compound & case & functional & remark & switching barrier [meV per formula unit] \\
\hline
polar orthorhombic (Pca21) Hf0.5Zr0.5O2 & (011) film at -1% biaxial strain, one quasi-random Hf16Zr16O64 cell, lowest unconstrained path found for polarization reversal in 32 formula units & r²SCAN & not checked against measurements & 35.0 \\